Simulation summary

## Hf4InC2Sb [P-6m2, no. 187]
r²SCAN results
lattice constant a: 3.354 Å
lattice constant c: 14.29 Å
density: 11.63 g/cm³
mean distance to the nearest neighbour: 2.474 Å
shortest distance from Sb to its first shell of neighbours: 2.986 Å
longest distance from Sb to its first shell of neighbours: 3.354 Å

## AgCuAl3 [Imm2, no. 44]
PET-OMat-S (machine-learned potential) results
remark: without LO-TO splitting
top optical phonon: 325 cm⁻¹

## Cs4KCuO2Te [P4/mmm, no. 123], at the lattice parameters of Cs4KCuO2Se
GGA-PBEsol results
shear modulus (Hill average): 7.94 GPa
Young's modulus (Hill average): 21.53 GPa
elastic constant C11: 43.83 GPa
elastic constant C12: 10.88 GPa
elastic constant C13: 15.86 GPa

## VB4 [Immm, no. 71]
WC results
density of states within about 0.2 eV of the Fermi level: 0.328 states/eV per atom

## Li3AsSSe3 [Cc, no. 9]
mBEEF results
density of states within about 0.4 eV of the Fermi level: 0.360 states/eV per atom

## La3SnN2 [I4/mmm, no. 139], pressure: 2 GPa
AM05 results
theoretical band gap: 0.0 eV

## ordered In0.5Ga0.5Cl3 [C2, no. 5]
HSE06+D3 results
theoretical smallest direct gap: 5.279 eV
median energy of the optical transitions: 10.38 eV

## Fe3Ni [Cmmm, no. 65]
PBEsol+SOC results
net moment: 2.0 μB per atom

## α-Fe2O3, [11-20], [0001] shear strain component = +3.38%
HSE results
net moment: 2.0 μB per atom
experimental value: unstrained Fe2O3 (α (hematite), R-3c): saturation moment per atom = 0.002 μB (in a saturating field, along perpendicular to [111], weak ferromagnetic moment of canted antiferromagnet)

## C4H9PO4Te [Pc, no. 7]
r²SCAN+rVV10 results
remark: doubtful
mean electron mass: 2.09 electron masses

## Ag2CdZn3Ga2S8 [P1, no. 1], pressure: 8 GPa
HSE results
lattice constant a: 6.261 Å
lattice constant b: 6.477 Å
lattice constant c: 7.709 Å
density: 4.888 g/cm³
mean distance to the nearest neighbour: 2.278 Å
shortest distance from Ag to its first shell of neighbours: 2.430 Å

## TiBi [P6_3/mmc, no. 194], input structure in space group P63/mmc
optB88-vdW results
density of states within about 0.2 eV of the Fermi level: 0.974 states/eV per atom

## Ti2W7 [P-3m1], on the lattice of Hf2W7
r²SCAN results
density of states within about 0.2 eV of the Fermi level: 0.753 states/eV per atom

## PtSSe [P6_3mc, no. 186]
r²SCAN+rVV10 results
density: 8.229 g/cm³
mean distance to the nearest neighbour: 2.442 Å
lattice constant a: 3.627 Å
lattice constant c: 10.85 Å
mean distance from the Pt site to its 6 nearest neighbours: 2.453 Å

## Ti2Nb2MoNi [P4mm, no. 99], -3% (110) biaxial strain
GGA-PBEsol results
density of states within about 0.2 eV of the Fermi level: 1.060 states/eV per atom
energy relative to the unstrained cell: 16.52 meV/atom
mean in-plane stress, positive in tension: -6.361 GPa

## Hf2MoS6 [R-3], at 2 GPa
DFT-LDA results
remark: doubtful
density of states within about 0.2 eV of the Fermi level: 0.641 states/eV per atom